Computed values

## CdZnSeS [R3m]
r2SCAN results
density: 5.01 g/cm³
energy above competing phases: 86 meV/atom
cohesive energy: 2.79 eV/atom

## Hg2Ru2O7 pyrochlore
r2SCAN results
density: 8.89 g/cm³
energy above competing phases: -59 meV/atom
cohesive energy: 3.90 eV/atom

## HfTi2Ta2C4As [P63/mmc]
PBEsol results
density: 10.57 g/cm³
energy above competing phases: -16 meV/atom
states at Fermi level: 0.38 per eV per atom

## LaScGe (lanthanum scandium germanide) [Pnma]
r2SCAN results
density: 5.49 g/cm³
energy above competing phases: 16 meV/atom
cohesive energy: 4.76 eV/atom
states at Fermi level: 0.41 per eV per atom